First-principles data

| Formula | Symmetry | Case | Functional | Density of states N(E) averaged over approximately E_F ± 0.4 eV [states/eV per atom] |
|---|---|---|---|---|
| Sn2Si3C2Ge3 | P1 | neutral Si vacancy (site 3 of 3), 30-atom cell | PBE | 0.126 |